Simulation summary

HSE06 on r2SCAN geometries gives a Ga atom (bonded to 4 O; 2.86 Å from the defect) at an O vacancy with one H 2.5 Å away (charge -1; as H on metal; the missing O was bonded to 1 Ga and 2 Zn; the metals nearest to the vacant site are Ga at 1.6 Å, Zn at 1.7 Å, Zn at 2.2 Å, Ga at 2.9 Å and Ga at 3.3 Å) in amorphous Ga-Zn oxide (Ga:Zn = 1:1) (remark: such values missed their lab check; a learned potential made the glass; metals trap two of the electrons; the sign means little, as η is near 1) a ⁷¹Ga quadrupole coupling C_Q (eQV_zz/h) of 23.1 MHz.